## cubic In$_2$O$_3$, complex of a Ti dopant on an In site and a Mg dopant on an In site, charge +1, spin 1/2, on the In site with 6 O at a mean 2.18 Å and the In site with 6 O at a mean 2.19 Å, about C1 symmetry, nucleus: Mg with 6 O at 2.07 to 2.48 Å, part of the defect, 2.48 Å from the atom with the most spin
hybrid DFT (HSE06) results
remark: a lower, rearranged state exists; the isotropic part lacks core polarization
magnesium-25 hyperfine interaction along the principal axis of weakest coupling: 0.25 MHz
²⁵Mg principal hyperfine coupling constant of intermediate magnitude: 0.72 MHz
largest-magnitude ²⁵Mg A-tensor eigenvalue: 0.75 MHz